Al₄PbBaO₈ (space group P2₁, #4) | DFT (r2SCAN) | formation energy from the elements -3.0 eV atom⁻¹